Task: estimate the r²SCAN+rVV10 result for Tl2PaI4Br2 (space group C2/m, #12).
Answer: magnetic polarization J 0.033 T

Q: What does DFT-r2SCAN give for Gd2GeO5 (space group C2/c, #15)?
A: The G-modulus is 49.4 GPa, the E-modulus is 121 GPa, the lateral contraction ratio ν is 0.23, the theoretical density is 6.63 g cm⁻³, the inverse volume compressibility is 70.7 GPa and the A^U is 0.93.
Experiment gives Gd2GeO5 (P21/c) a density of 7.07 g/cm³.

Task: estimate the DFT-r2SCAN result for Y5Zr (space group Amm2, #38).
Answer: calculated energy band gap 0.0 eV

Q: What does DFT-r2SCAN give for Mg2Pd5Au2 (space group C2/m, #12)?
A: The lightness (L*) is 81, the a* value is 0.00, the yellowness (b*) is 4 and the CIELAB chroma is 4.

Q: What does DFT-r2SCAN give for Ba2AgIn4Sn3 (space group P-4m2, #115)?
A: The Ba 5d PDOS at EF (states/eV/Ba atom) is 0.40, the Ag 4d PDOS at EF (states/eV/Ag atom) is 0.043, the In 5s PDOS at EF (states/eV/In atom) is 0.13, the In 5p PDOS at EF (states/eV/In atom) is 0.30, the Sn 5s PDOS at EF (states/eV/Sn atom) is 0.075 and the Sn 5p PDOS at EF (states/eV/Sn atom) is 0.23.

Q: What does DFT-r2SCAN give for Pt2HfO6 (space group P-31m, #162)?
A: The V/N is 11 Å³ per atom.

Task: estimate the DFT-r2SCAN result for Sr2Cu4Zn3Ga (space group P-4m2).
Answer: gallium 4p occupation number per atom 3.1 and EF-referenced center of mass of the occupied Ga 4p partial DOS -2.41 eV

Q: What does r²SCAN+rVV10 give for TlLaTeSe (space group R3m)?
A: The hole effective mass in the ab plane is 0.40 m₀ and the effective mass of holes in the c direction is 0.25 m₀.